Task: estimate the HISS result for N_Si at a Si dangling-bond site backed by three C atoms near the SiO₂/4H-SiC{0001} interface (0.8 Å inside 4H-SiC from interface 1, SiO₂/4H-SiC on the (0001) Si face) (remark: one site in one model; one charge is only metastable; the same calculation in HSE06 missed its lab check).
Answer: defect level (+2/+1) above EV of 4H-SiC -0.32 eV and defect level (-1/-2) above EV of 4H-SiC 3.74 eV

Task: estimate the HISS result for an O vacancy close to the interface between Al₂O₃ and 4H-SiC(0001) (Al₂O₃/4H-SiC interface #2 (C-face, (0001̄)), 5.3 Å on the amorphous Al₂O₃ side, bonded to 3 Al) (remark: one site in one model; a metastable level in HSE06; not converged with the cell's size; the same calculation in HSE06 missed its lab check).
Answer: defect level (+1/0) above EV of 4H-SiC 2.09 eV